thoreaulite (Ta2SnO6), -4.5% (010) biaxial strain, out-of-plane dimension fixed
functional: r2SCAN
remark: doubtful: two programs disagree under PBEsol
strain-induced change in total energy: 50.41 meV per atom

Ni1 Ti1 (P-3), uniaxially strained by +1% along [0001]
functional: EAM (force field)
remark: doubtful
strain-induced change in total energy: 0.957 meV per atom
uniaxial stress σ (positive in tension): 2.137 GPa